Calculated properties

| Formula | Space group | Functional | Energy of formation [eV per atom] |
|---|---|---|---|
| monoclinic O8P2RhRu | C2/m, monoclinic | r²SCAN | -1.72 |